DFT results

scheelite-type MoSrO₄ (112) by r2SCAN => surface energy per unit area 0.60 J m⁻²